Computed values

Compound & Symmetry & Case & Method & Remark & Result \\
\hline
W₂C & P3̄1m & Na dissolved, rich limits set by the pure elements or spontaneous vacancies, ignoring other compounds & optB86b-vdW on r2SCAN geometries & the same calculation in r2SCAN missed its lab check & equilibrium activation energy of diffusion by W vacancies, from its most stable site (W-rich) 4.81 eV; equilibrium activation energy of diffusion by W vacancies, from its most stable site (C-rich) 4.73 eV \\
WSi2 & I4/mmm & dissolved Fe, rich limits set by the pure elements or spontaneous vacancies, ignoring other compounds & RPBE on r2SCAN geometries & the same calculation in r2SCAN missed its lab check; may not be converged with the cell's size; this route is in doubt & equilibrium activation energy of diffusion by W vacancies, from its most stable site (W-rich) 9.15 eV; equilibrium activation energy of diffusion by W vacancies, from its most stable site (Si-rich) 8.24 eV \\